| Compound | Symmetry | Functional | Energy of formation [eV/atom] |
|---|---|---|---|
| trigonal lithium manganese plutonium oxide (LiMnPuO6) | P-31c | r²SCAN | -2.15 |
| monoclinic CsHHfTe2 | P2_1/m | r2SCAN+rVV10 | -0.94 |
| monoclinic sodium strontium protactinium telluride (Na3Sr2PaTe6) | C2/m | r2SCAN+rVV10 | -1.43 |
| KLiTlCl3 | P21/m | r2SCAN+rVV10 | -1.83 |
| tetragonal intermetallic Cu9Ag | P4/mmm | r²SCAN | 0.04 |
| tetragonal copper magnesium aluminum oxide (CuMg30AlO32) | P4/mmm | r²SCAN | -2.90 |
| monoclinic C12H14N6O | Cc | r2SCAN+rVV10 | 0.01 |
| Ca5Ge3 | I4/mcm | r²SCAN | -0.73 |
| tetragonal strontium silver zinc fluoride (SrAgZn2F8) | I-4 | r²SCAN | -2.60 |
| tetragonal intermetallic ZrNb2 | I4/mmm | r²SCAN | 0.06 |
| triclinic C10H15ClN4O2S | P-1 | r2SCAN+rVV10 | -0.23 |
| tetragonal intermetallic Au8In | I4/mmm | r²SCAN | -0.06 |
| monoclinic C5H6S4 | C2/c | r2SCAN+rVV10 | 0.01 |
| LaSb3 | Pm-3m | r2SCAN+rVV10 | -0.67 |
| Na2PbPuCl8 | P2/m | r2SCAN+U | -1.86 |
| monoclinic lanthanum americium nitride (LaAm2N3) | C2/m | r²SCAN | -1.35 |